Computed values

Crystal & Space group & System & Theory & Surface energy [J m⁻²] \\
\hline
Zn15PtHf16O48 & P1 & (112) surface & r²SCAN & 1.46 \\